Computed values

When a lanthanum vacancy in La₄SiO₈ [Pnma] (Wyck. 4c, x/a = 0.22, y/b = 0.25, z/c = 0.03) is calculated with r2SCAN with HSE06 band edges, the number of singly occupied orbitals in the +1 charge state is 2, the number of singly occupied orbitals in the 0 charge state is 1, the number of singly occupied orbitals in the -1 charge state is 0.00, the number of singly occupied orbitals in the -2 charge state is 1 and the number of singly occupied orbitals in the -3 charge state is 0.00.